{"compound": "silicon(IV) sulfide", "space_group": "I-42d, #122", "method": "HSE", "theoretical minimum direct band gap [eV]": 4.75, "mass density [g/cc]": 0.73, "decomposition energy (negative if stable) [meV atom⁻¹]": 12, "measured": "SiS2 (Ibam): density 2020 kg/m³ (298 K)"}